With r²SCAN+rVV10, we obtain for a surface Ru atom (bonded to 6 Al and 4 Ru, and to C of the adsorbate; 0.1 Å above the adsorbate-free surface's top heavy atom; one of 2 alike) beside intact adsorbed CF2 on clean RuAl(110) (coverage 1.00 per nm²) (remark: at best metastable, as a reacted form is lower) a shortest Ru-Al bond distance of 2.60 Å, a max. Ru-Al bond distance of 2.72 Å, a smallest bond length d(Ru–Ru) of 2.92 Å, a largest bond length d(Ru–Ru) of 3.04 Å and a Ru–C(ads) bond length of 2.03 Å.